Simulation summary

- bare Co(0001), surface Co atom (bonded to H and 9 Co; level with the adsorbate-free surface's top heavy atom; one of 3 alike) beside the adsorbed product of the step SiHMe3 → SiMe3* + H*, coverage 1.19 per nm²: RPBE ΔSCF on r2SCAN+rVV10 geometries (remark: its lab check passed, but had no case like this; its calibration, in a metal, may not carry over; the product may have lower forms; about the mean of a spin-split line) Co 2p3/2 core-level binding energy (CLBE, Fermi-level reference, aligned to one measured peak) 778.18 eV